DFT results

At the PBE0-D4//rev-vdW-DF2 level, the sublimation Sn3(Me)6S3(s) → Sn3(Me)6S3(g) (8 formula units per primitive cell of the P21/c molecular crystal) (remark: the same calculation in rev-vdW-DF2 missed its lab check on differences between like compounds) shows a solid-to-gas enthalpy change at 298 K of 114.7 kJ mol⁻¹.
According to r²SCAN-D4//rev-vdW-DF2, the sublimation Mn2(C4H14NSi2)4(s) → Mn2(C4H14NSi2)4(g) (C4H14NSi2 has SMILES C[SiH](C)[N-][SiH](C)C) (molecular crystal, space group P-1, 1 formula unit per primitive cell) (remark: the same calculation in rev-vdW-DF2 missed its lab check on differences between like compounds; the crystal's bond lengths may be wrong, to judge by measurements) has a solid-to-gas enthalpy change at 298 K of 148.0 kJ mol⁻¹.
According to r²SCAN+rVV10//rev-vdW-DF2, solid Fe(C5H4SiMe3)2 (C5H4SiMe3 has SMILES C[Si](C)(C)c1cc[cH-]c1) (2 formula units per primitive cell of the P21/c molecular crystal) (remark: the same calculation in rev-vdW-DF2 missed its lab check on differences between like compounds) has a solid-to-gas enthalpy change at 298 K of 113.6 kJ mol⁻¹.
According to PBE0-D4//rev-vdW-DF2, the sublimation 1/2 Al2(NMe2)4(Me)2(s) → AlC5H15N2(g) (molecular crystal, SG P21/c, 4 f.u./primitive cell, hypothetical packing from the Ga analog, disordered structure modeled as ordered) (remark: the same calculation in rev-vdW-DF2 missed its lab check on differences between like compounds) has a solid-to-gas enthalpy change at 298 K of 150.1 kJ mol⁻¹.